Calculated properties

a-SiO₂ (4.1 OH/nm²), reaction O-H* + Si2Cl6 → O-SiCl3* + SiHCl3, 1.45 nm² supercell / r2SCAN+rVV10 (remark: one patch of a glass that a learned potential made; the slab has a lower form) / Bader charge of the reacting O atom at the transition state -1.57 e / Bader charge of the reacting H atom at the transition state 0.54 e